{"formula": "Cu diffusion along the coincidence interface of Rh(111) with Si-terminated 3C-SiC(111)", "case": "4:3 coincidence cell, rotation angle 30°, SiC strained by 0.7% and 0.7%", "xc": "PBEsol", "remark": "the same calculation in r2SCAN missed its lab check; an idealized interface", "Em(Cu_Rh–V_Rh) along [-101] [eV]": 1.56, "Em(Cu_Rh–V_Rh) along [1-21] [eV]": 1.56}